## IrPd3 (I4/mmm)
r2SCAN results
distance between the nearest iridium and palladium atoms: 2.74 Å
shortest Pd–Pd distance: 2.74 Å

## SmYbSe3 (Cmcm)
r2SCAN+rVV10 results
distance between the nearest ytterbium and selenium atoms: 2.73 Å
distance between the nearest samarium and selenium atoms: 2.88 Å

## BaCuSbSe3 (P21/m)
r2SCAN+rVV10 results
distance between the nearest copper and selenium atoms: 2.45 Å
distance between the nearest antimony and selenium atoms: 2.82 Å
distance between the nearest barium and selenium atoms: 3.24 Å

## Zr2CoIr3Si4 (P-4m2)
r2SCAN results
distance between the nearest iridium and silicon atoms: 2.34 Å
distance between the nearest cobalt and silicon atoms: 2.35 Å
distance between the nearest zirconium and silicon atoms: 2.92 Å

## BaCuSiTe3 (Pc)
r2SCAN+rVV10 results
shortest Si–Si distance: 2.35 Å
distance between the nearest silicon and tellurium atoms: 2.52 Å
distance between the nearest copper and tellurium atoms: 2.56 Å
distance between the nearest barium and copper atoms: 3.34 Å
distance between the nearest barium and tellurium atoms: 3.44 Å

## Tl3Sc2CrSe6 (C2/m)
r2SCAN+rVV10 results
distance between the nearest chromium and selenium atoms: 2.58 Å
distance between the nearest scandium and selenium atoms: 2.70 Å
distance between the nearest thallium and selenium atoms: 3.23 Å

## CaLaMgNbO6 (Cm)
r2SCAN results
distance between the nearest niobium and oxygen atoms: 1.97 Å
distance between the nearest magnesium and oxygen atoms: 2.05 Å
distance between the nearest lanthanum and oxygen atoms: 2.34 Å
distance between the nearest calcium and oxygen atoms: 2.35 Å

## Mn3FeNb8O24 (P2)
r2SCAN+U results
distance between the nearest niobium and oxygen atoms: 1.80 Å
distance between the nearest iron and oxygen atoms: 2.12 Å
distance between the nearest manganese and oxygen atoms: 2.14 Å

## V4AuC2S (P-6m2)
r2SCAN results
distance between the nearest vanadium and carbon atoms: 2.00 Å
distance between the nearest vanadium and sulfur atoms: 2.40 Å
distance between the nearest vanadium and gold atoms: 2.81 Å

## Y8SeS3 (R-3m)
r2SCAN+rVV10 results
distance between the nearest yttrium and sulfur atoms: 2.73 Å
distance between the nearest yttrium and selenium atoms: 2.80 Å

## Ba2Ga2Ge2P (C2/m)
r2SCAN results
distance between the nearest gallium and phosphorus atoms: 2.44 Å
shortest Ge–Ge distance: 2.57 Å
distance between the nearest barium and phosphorus atoms: 3.23 Å

## Ca2LaCu2GaO7 (Ima2)
r2SCAN+U results
distance between the nearest gallium and oxygen atoms: 1.81 Å
distance between the nearest copper and oxygen atoms: 1.94 Å
distance between the nearest calcium and oxygen atoms: 2.29 Å
distance between the nearest lanthanum and oxygen atoms: 2.45 Å